Computed values

[a learned potential] LuScW2N6 (Pc), pair: Lu Sc: energy cost of the most favorable two-atom site exchange from a machine learning interatomic potential, in cells relaxed by that potential and not by DFT = 0.08 eV, machine-learned potential energy difference, lowest competing ordering minus the given structure, in cells relaxed by that potential and not by DFT (smallest cells, or any size if clearly below that structure) = -6 meV per atom
[a learned potential] RhPdBe2 (Fm-3m), pair: Pd Rh: energy cost of the most favorable two-atom site exchange from a machine learning interatomic potential, in cells relaxed by that potential and not by DFT = -0.02 eV, machine-learned potential energy difference, lowest competing ordering minus the given structure, in cells relaxed by that potential and not by DFT (smallest cells, or any size if clearly below that structure) = -7 meV per atom
[a learned potential] TcRh3 (R-3m): energy cost of the most favorable two-atom site exchange from a machine learning interatomic potential, in cells relaxed by that potential and not by DFT = -0.17 eV, machine-learned potential energy difference, lowest competing ordering minus the given structure, in cells relaxed by that potential and not by DFT (smallest cells, or any size if clearly below that structure) = 10 meV per atom
[a learned potential] KBaNb2N4 (P4mm), pair: Ba K: energy cost of the most favorable two-atom site exchange from a machine learning interatomic potential, in cells relaxed by that potential and not by DFT = -0.09 eV, machine-learned potential energy difference, lowest competing ordering minus the given structure, in cells relaxed by that potential and not by DFT (smallest cells, or any size if clearly below that structure) = -14 meV per atom